Calculated properties

crystal	space group	case	functional	result
Ag$_3$SnP$_7$	P2$_1$/m, no. 11	(010) facet, 16.5 Å film	HSE06@PBE	theoretical E$_g$ 0.61 eV
YScAl$_4$N$_6$	Cm, no. 8	-	GGA-PBE	electron band mass 0.42 mₑ